Computed values

Crystal; Case; Functional; Remark; Result
Mo-site vacancy on the Si-terminated (101) surface of C11b MoSi₂; without reconstruction, thermodynamically most stable termination; PBEsol + transition-state theory with r2SCAN vibrations; "the same calculation in r2SCAN missed its lab check on pure metals' adatoms; its lowest form is Si vacancy plus Si on Mo's site; a lower path may exist; may depend on the cell's size; may not be converged with the cell's size; this ideal face wouldn't be stable in equilibrium; an unusually large prefactor, for which the harmonic approximation is untested"; "log10 D of the defect itself, not weighted by its concentration, in cm²/s at 300 °C across [010] -33.7; log10 of the mass-transfer surface diffusivity δs·Ds in cm^3/s across [010] at 100 °C, stoichiometric composition -70.4; log10 of the mass-transfer surface diffusivity δs·Ds in cm^3/s across [010] at 300 °C, stoichiometric composition -48.1; log10 of the mass-transfer surface diffusivity δs·Ds in cm^3/s across [010] at 400 °C, stoichiometric composition -41.9"
silicon vacancy at the palladium-terminated (112̄0) face of Pd₂Si in the Fe₂P structure; without reconstruction, thermodynamically most stable termination; PBEsol + transition-state theory with r2SCAN vibrations; "the same calculation in r2SCAN missed its lab check on pure metals' adatoms; its lowest form is Pd vacancy plus Pd on Si's site; the vibrations may not be converged with the k-points; a lower path may exist; this ideal face wouldn't be stable in equilibrium; the crystal distorts easily, so it may depend on the cell; may be far off, as the crystal is nearly unstable"; "log10 D of the defect itself, not weighted by its concentration, in cm²/s at 300 °C across [001] -10.8; log10 of the mass-transfer surface diffusivity δs·Ds in cm^3/s across [001] at 100 °C, stoichiometric composition -43.3; log10 of the mass-transfer surface diffusivity δs·Ds in cm^3/s across [001] at 300 °C, stoichiometric composition -32.6; log10 of the mass-transfer surface diffusivity δs·Ds in cm^3/s across [001] at 400 °C, stoichiometric composition -29.6"